When the neutral point defect P_i in Y2H6P3F3 [P321, no. 150] (cell size N_atoms = 42) is calculated with DFT-PBEsol, the net μ_spin per cell is 1 μ_B and the highest spin moment of any atom is 0.181 μ_B.

When an isolated sheet of tungsten molybdenum selenide WMoSe4 [C2/m, no. 12] (2 layers thick) is calculated with vdW-DF-C09, the directionally averaged hole effective mass (harmonic mean) is 1.357 m_e.

When a (0001) slab of Mn-Ir compound Mn3Ir [P63/mmc, no. 194] (4.0 Å thick layer) is calculated with DFT-PBEsol (remark: doubtful), the mean nearest-neighbour distance is 2.328 Å, the film thickness t from the outermost nuclear positions is 1.960 Å and the minimum interatomic distance is 2.296 Å.

When a (010) slab of tin oxide SnO2 [Pbca, no. 61] (4.8 Å thick layer) is calculated with rigid-ion Morse (force field), the surface energy γ is 2.21 J/m2.

When an isolated sheet of Mo3S4Se2 [Cm, no. 8] (2 layers thick) is calculated with DFT (LDA), the energy of cleavage is 0.29 J/m2.

When Si0.5Ge0.5 (alloy, amorphous) is measured, the optical gap is 1.43 eV (film, hydrogenated a-Si,Ge:H, about 50 at.% Ge, magnetron sputtered, Tauc plot). We ran RPBE on a zinc-blende SiGe(110) slab [F-43m, no. 216] (7.9 Å layer with hydrogen surface passivation) and found that its calculated VBM–CBM gap is 1.36 eV.

When an AlGaNAs(11-20) slab [R3m, no. 160] (7.0 Å thick layer) is calculated with DFT (LDA), the valence band maximum below the vacuum level is 5.07 eV.

We ran DFT-PBEsol on a neutral As vacancy (next to 1 As, 1 Os and 2 Ru) in OsRuAs4 [P2/m] (24-atom cell) and found that its calculated width of the largest electronic gap close to EF is 0.243 eV and its calculated HOMO-LUMO energy gap ΔEHL is 0.000 eV.